A Mo vacancy in MoSi2 in No. 139 was studied in r²SCAN (remark: not checked against measurements; a lower path may exist; uses lower magnetic states in which it wasn't relaxed; an unusually large prefactor, for which the harmonic approximation is untested), where its ν* (Vineyard), ∥ c equals 9100 THz.